First-principles data

HSE06, on the structure from r2SCAN+U, of the electrons alone, at long wavelengths gives Ca<sub>4</sub>FeAl<sub>5</sub>Si<sub>6</sub>O<sub>24</sub>(OH)<sub>2</sub> (Pm, no. 6) a birefringence magnitude of 0.008 and an optical refractive index of 1.714.